DFT results

Crystal & Space group & Functional & Remark & GH [GPa] & Young's modulus (Voigt–Reuss–Hill average) [GPa] & Poisson's ratio from the Hill-averaged bulk and shear moduli & Longitudinal wave speed cL in a polycrystal [km/s] & Transverse acoustic velocity vT in polycrystalline form [km/s] & Debye temperature from elastic constants [K] \\
\hline
AgAlSeS & No. 24 & GAM & doubtful: the cell is unstable against strain in DFT & 19.63 & 51.66 & 0.316 & 4.183 & 2.170 & 249.0 \\